Relaxed structures from a DFT study of these cases:
- Ir in place of one Al atom in the top plane of the Al-terminated Al3Ta(110) surface
- Ir in place of one Al atom 1.1 Å below the Al-terminated Al3Ta(110) surface
- Ir in place of one Al atom 4.0 Å below the Al-terminated Al3Ta(110) surface
- Ir in place of one Al atom 5.3 Å below the Al-terminated Al3Ta(110) surface

They can include metastable forms, forms that only their symmetry keeps from distorting, and reference structures, such as a clean host or a free molecule. Many lattices were held, and may come from another functional. Learned potentials proposed many of the starting structures, and made any amorphous part.

A slab (41 Al, 1 Ir and 12 Ta atoms), relaxed in rev-vdW-DF2 with the first 18 atoms held:
54
Lattice="8.5481 0 0 -4.2741 8.1571 0 0 0 24.4" pbc="T T F"
Al 2.137 1.359 5.5
Al 6.411 1.359 5.5
Al -2.137 4.079 5.5
Al 2.137 4.079 5.5
Al -2.137 6.798 5.5
Al 2.137 6.798 5.5
Ta 0 0 6.859
Al 4.274 0 6.859
Al 0 2.719 6.859
Ta 4.274 2.719 6.859
Ta 0 5.438 6.859
Al 4.274 5.438 6.859
Al 2.137 1.359 8.219
Al 6.411 1.359 8.219
Al -2.137 4.079 8.219
Al 2.137 4.079 8.219
Al -2.137 6.798 8.219
Al 2.137 6.798 8.219
Al 0.002 0 9.581
Ta 4.274 0 9.606
Ta 0 2.721 9.608
Al 4.277 2.719 9.592
Al 0 5.439 9.591
Ta 4.273 5.437 9.608
Al 2.136 1.361 10.944
Al 6.415 1.359 10.949
Al -2.137 4.079 10.946
Al -2.141 6.799 10.949
Al 2.138 6.796 10.943
Al 2.137 4.078 10.953
Ta -0.001 0 12.285
Al 4.275 0 12.318
Al -0.001 2.718 12.328
Ta 4.28 2.725 12.309
Ta -0.008 5.432 12.309
Al 4.277 5.44 12.328
Al 2.142 1.363 13.636
Al 2.13 6.793 13.636
Al 6.412 1.331 13.657
Al 2.136 4.079 13.653
Al 6.41 4.078 13.653
Al -2.139 6.826 13.658
Ta 4.272 0 15.021
Ta -0.001 2.697 15.02
Ta 4.272 5.459 15.019
Al 4.273 8.156 15.216
Al 4.343 2.735 15.255
Al -0.071 5.421 15.255
Ir 6.41 4.076 16.124
Al 2.164 1.325 16.276
Al 2.135 4.078 16.293
Al 2.107 6.831 16.276
Al 6.423 1.484 16.357
Al -2.154 6.667 16.358

A slab (41 Al, 1 Ir and 12 Ta atoms), relaxed in rev-vdW-DF2 with the first 18 atoms held:
54
Lattice="8.5481 0 0 -4.2741 8.1571 0 0 0 24.4" pbc="T T F"
Al 2.137 1.359 5.5
Al 6.411 1.359 5.5
Al -2.137 4.079 5.5
Al 2.137 4.079 5.5
Al -2.137 6.798 5.5
Al 2.137 6.798 5.5
Ta 0 0 6.859
Al 4.274 0 6.859
Al 0 2.719 6.859
Ta 4.274 2.719 6.859
Ta 0 5.438 6.859
Al 4.274 5.438 6.859
Al 2.137 1.359 8.219
Al 6.411 1.359 8.219
Al -2.137 4.079 8.219
Al 2.137 4.079 8.219
Al -2.137 6.798 8.219
Al 2.137 6.798 8.219
Al 0 0 9.581
Ta 4.274 0 9.608
Ta 0 2.717 9.605
Al 4.274 2.716 9.589
Al 0 5.44 9.589
Ta 4.274 5.44 9.605
Al 2.135 1.358 10.948
Al 6.413 1.358 10.948
Al -2.137 4.078 10.949
Al 2.137 4.078 10.949
Al -2.139 6.798 10.948
Al 2.139 6.798 10.948
Ta 0 0 12.298
Al 4.274 0 12.331
Al 0.001 2.732 12.317
Ta 4.274 2.705 12.302
Al 4.275 5.425 12.316
Ta 0 5.451 12.302
Al 2.095 1.359 13.654
Al 6.453 1.359 13.654
Al -2.137 4.078 13.652
Al 2.137 4.079 13.652
Al -2.18 6.798 13.653
Al 2.179 6.798 13.654
Ta 4.274 0 15.024
Ta 0 2.826 15.011
Ta 4.274 5.332 15.011
Ir -0.001 0.003 15.171
Al 4.274 2.666 15.236
Al 0 5.492 15.238
Al 1.997 1.311 16.269
Al 6.55 1.311 16.269
Al -2.138 4.079 16.283
Al 2.137 4.079 16.283
Al -2.279 6.847 16.268
Al 2.278 6.847 16.269

A slab (41 Al, 1 Ir and 12 Ta atoms), relaxed in rev-vdW-DF2 with the first 18 atoms held:
54
Lattice="8.5481 0 0 -4.2741 8.1571 0 0 0 24.4" pbc="T T F"
Al 2.137 1.359 5.5
Al 6.411 1.359 5.5
Al -2.137 4.079 5.5
Al 2.137 4.079 5.5
Al -2.137 6.798 5.5
Al 2.137 6.798 5.5
Ta 0 0 6.859
Al 4.274 0 6.859
Al 0 2.719 6.859
Ta 4.274 2.719 6.859
Ta 0 5.438 6.859
Al 4.274 5.438 6.859
Al 2.137 1.359 8.219
Al 6.411 1.359 8.219
Al -2.137 4.079 8.219
Al 2.137 4.079 8.219
Al -2.137 6.798 8.219
Al 2.137 6.798 8.219
Ta 4.265 0.002 9.614
Ta -0.009 2.717 9.614
Al 4.277 2.724 9.592
Al -0.005 5.438 9.599
Ta 4.274 5.438 9.585
Al -4.27 8.153 9.592
Al 2.138 4.021 10.892
Al 2.138 6.855 10.892
Al 2.126 1.345 10.952
Al 6.4 1.375 10.952
Al 6.365 4.109 10.968
Al -2.183 6.768 10.968
Ta 8.509 0.011 12.309
Al -0.023 2.724 12.332
Ta 4.235 2.71 12.309
Ta 0.018 5.439 12.333
Al -0.023 8.153 12.332
Ir 3.489 5.438 12.435
Al 2.106 1.32 13.649
Al 6.38 1.401 13.648
Al 6.331 4.114 13.627
Al -2.217 6.764 13.627
Al 2.09 3.969 13.792
Al 2.09 6.909 13.792
Ta 4.237 0.014 15.052
Ta -0.037 2.707 15.052
Ta 4.214 5.439 15.104
Al 4.243 2.728 15.228
Al -0.004 5.439 15.225
Al 4.244 8.15 15.229
Al 2.103 1.361 16.302
Al 6.377 1.36 16.302
Al 6.378 4.084 16.294
Al -2.17 6.793 16.294
Al 2.107 4.085 16.41
Al 2.107 6.793 16.41

A slab (41 Al, 1 Ir and 12 Ta atoms), relaxed in rev-vdW-DF2 with the first 18 atoms held:
54
Lattice="8.5481 0 0 -4.2741 8.1571 0 0 0 24.4" pbc="T T F"
Al 2.137 1.359 5.5
Al 6.411 1.359 5.5
Al -2.137 4.079 5.5
Al 2.137 4.079 5.5
Al -2.137 6.798 5.5
Al 2.137 6.798 5.5
Ta 0 0 6.859
Al 4.274 0 6.859
Al 0 2.719 6.859
Ta 4.274 2.719 6.859
Ta 0 5.438 6.859
Al 4.274 5.438 6.859
Al 2.137 1.359 8.219
Al 6.411 1.359 8.219
Al -2.137 4.079 8.219
Al 2.137 4.079 8.219
Al -2.137 6.798 8.219
Al 2.137 6.798 8.219
Ta 4.274 0.007 9.605
Ta 0 2.712 9.605
Al 4.274 2.728 9.585
Al 0 5.438 9.601
Ta 4.274 5.438 9.574
Al 4.274 8.148 9.585
Al 2.137 1.359 10.936
Al 6.411 1.359 10.936
Al 2.186 4.099 10.958
Al 6.362 4.099 10.958
Al -2.187 6.777 10.958
Al 2.186 6.777 10.958
Ta -0.001 0.036 12.295
Al -0.001 2.746 12.316
Ta 4.274 2.682 12.295
Ta -0.001 5.438 12.31
Al -0.001 8.13 12.316
Ir 4.273 5.438 12.463
Al 2.137 1.359 13.643
Al 6.411 1.359 13.643
Al 2.18 4.094 13.637
Al 6.366 4.093 13.637
Al -2.182 6.781 13.636
Al 2.18 6.782 13.637
Ta 4.273 0.016 15.025
Ta -0.001 2.703 15.025
Ta 4.273 5.438 15.119
Al 4.273 2.721 15.228
Al -0.001 5.438 15.181
Al 4.273 8.155 15.228
Al 2.136 1.359 16.291
Al 6.41 1.36 16.291
Al -2.13 4.079 16.301
Al 2.128 4.079 16.301
Al -2.13 6.797 16.3
Al 2.128 6.797 16.301

A slab (41 Al, 1 Ir and 12 Ta atoms), relaxed in rev-vdW-DF2 with the first 18 atoms held:
54
Lattice="8.5481 0 0 -4.2741 8.1571 0 0 0 24.4" pbc="T T F"
Al 2.137 1.359 5.5
Al 6.411 1.359 5.5
Al -2.137 4.079 5.5
Al 2.137 4.079 5.5
Al -2.137 6.798 5.5
Al 2.137 6.798 5.5
Ta 0 0 6.859
Al 4.274 0 6.859
Al 0 2.719 6.859
Ta 4.274 2.719 6.859
Ta 0 5.438 6.859
Al 4.274 5.438 6.859
Al 2.137 1.359 8.219
Al 6.411 1.359 8.219
Al -2.137 4.079 8.219
Al 2.137 4.079 8.219
Al -2.137 6.798 8.219
Al 2.137 6.798 8.219
Al 0.001 0 9.592
Ta 4.274 0 9.601
Ta -0.018 2.691 9.58
Al 4.137 2.759 9.615
Al 0.137 5.399 9.615
Ta 4.292 5.467 9.58
Al 2.139 1.422 10.945
Al 6.406 1.355 10.93
Al -2.137 4.078 10.924
Ir 2.139 4.078 10.915
Al 2.135 6.735 10.946
Al -2.133 6.802 10.93
Ta 0 0 12.304
Al 4.274 0 12.308
Ta 4.3 2.687 12.328
Al 0.123 2.756 12.274
Al 4.151 5.4 12.274
Ta -0.027 5.469 12.327
Al 2.137 4.079 13.547
Al 6.446 1.367 13.618
Al -2.138 4.078 13.604
Al -2.172 6.79 13.618
Al 2.14 1.347 13.651
Al 2.133 6.809 13.651
Ta 4.273 0 15.032
Ta 0.006 2.719 15.02
Ta 4.267 5.438 15.02
Al -0.001 0 15.197
Al 4.271 2.718 15.197
Al 0.002 5.439 15.197
Al 2.136 4.079 16.226
Al 2.13 1.355 16.288
Al 6.416 1.364 16.267
Al -2.137 4.079 16.26
Al -2.144 6.793 16.267
Al 2.142 6.802 16.288
